OH-terminated α-cristobalite SiO2(101) with 4.9 single Si-OH groups per nm², band of the Si-O stretch of OH bonded to Si (the higher in wavenumber of 2 such; one mode per cell) at the reacting site after the step O-Hf(C5H5)2Cl* + H2O → O-Hf(C5H5)2(OH)* + HCl (earlier: HfCp2Cl2 binds at O-H and loses Cl as HCl), computational cell 1.6 nm² in area by PBEsol (remark: not checked against measurements; another conformer than in r2SCAN+rVV10; the product may have lower forms; rough, from few k-points) → IR intensity per cell summed over both in-plane directions 210 km/mol
molybdenum (Mo) [Im-3m], ordered Pb-for-Mo substitution (1 per 16 Mo sites), Mo15Pb (Pm-3m), neutral cell, [100] uniaxial tension with lateral and shear stresses relaxed by r2SCAN → transverse strain ε⊥ orthogonal to [010] and the load under an applied tensile strain of 15% -4.7 %, transverse strain ε⊥ orthogonal to [010] and the load under an applied tensile strain of 17.5% -5.7 %
reaction HCl* → Cl* + H* on Si-terminated PtSi(011) (axes b < a < c) precovered with 10.1 Si per nm², slab area 1.58 × 10⁻¹⁴ cm² per cell by optB88-vdW//rev-vdW-DF2 (remark: the same calculation in rev-vdW-DF2 missed its lab check on clean surfaces' barriers) → reaction barrier measured from the adsorbed reactant 0.06 eV, Ea,rev (from separately adsorbed products) 1.68 eV, TS energy vs. gas-phase reactant -0.32 eV, transition-state energy relative to that on the clean surface, both referenced to the gas phase -0.21 eV
o-hafnium(IV) oxide [Pca21], aluminum–vacancy defect pair (Al(Hf)–V(O)), charge +2, spin 1/2, on the O site with 4 Hf at a mean 2.18 Å, about C1 symmetry, nucleus: Hf with 7 O at 2.05 to 2.28 Å, 3.7 Å from the atom with the most spin by PBEsol on HSE06 geometries (remark: the electron may be partly the host's own; the isotropic part lacks core polarization) → isotropic hyperfine coupling constant of ¹⁷⁷Hf -8.37 MHz, ¹⁷⁷Hf dipolar HFC A_dip (A∥ = A_iso + 2A_dip) 0.24 MHz
NO adsorbed on Ru(0001) precovered with 5.9 Cl per nm², 1.02 nm² cell by optB88-vdW//rev-vdW-DF2 (remark: the same calculation in rev-vdW-DF2 missed its lab check on clean surfaces) → adsorption energy (negative values indicate binding) -2.66 eV, weakening of adsorption relative to the clean surface (positive if weaker) 0.13 eV
a-InGaZnO4 surface at a coverage of 6.9 OH/nm², band of the Ga-O stretch of OH bonded to Ga (one mode per cell) at the reacting site before the step O-H* + O-SiMe2(NMe2)* → (O)2SiMe2* + HNMe2 (earlier: SiMe2(NMe2)2 binds at O-H and loses NMe2 as HNMe2), computational cell 1.2 nm² in area by rev-vdW-DF2 (remark: one small patch, and a learned potential made the glass) → average length of the stretching bonds 1.844 Å
corundum (aluminum(III) oxide), chlorine–yttrium defect pair (Cl(O)–Y(Al)), charge +1, atom: Cl with 3 Al at 2.14 to 2.24 Å, 1 Y at 2.54 Å and 6 O at 2.69 to 2.76 Å, part of the defect by HSE06 ΔSCF on r2SCAN geometries (remark: such values missed their lab check, which had only other elements) → Cl 2p XPS chemical shift vs. Cl on the O site (q = +1) -0.26 eV
Al2Sc [Fd-3m], freestanding [110]-oriented nanowire, 0.95 nm in diameter,, 21 atoms/cell, cell formula Al14Sc7 by PBEsol on rescaled r2SCAN geometries (remark: this method missed its lab check on elements' work functions; the density wasn't fully converged) → work function Φ 3.89 eV